formula & case & method & remark & mean length of the stretching bonds [Å] \\
\hline
hydroxylated (101) face of α-cristobalite SiO2 with 4.9 OH nm⁻² present as single silanols & band of the Si-O stretch of OH bonded to Si (mixed with the motion of the slab's own bonds; bend of OH bonded to Hf and Si; 5 modes per cell) at the reacting site after the step O-H* + Hf(OMe)4 → O-Hf(OMe)3* + MeOH, 1.6 nm² cell & rev-vdW-DF2 & the product may have lower forms & 1.630 \\